Computed values

## AgSnGaF$_6$ in P312, (11$\bar{2}$0) biaxial strain, ε$_∥$ = -3%, ε$_⊥$ = 0
HSE03 results
calculated band gap: 3.7 eV

## Hf$_3$N$_2$ in C2/m
rVV10 results
calculated band gap: 0.0 eV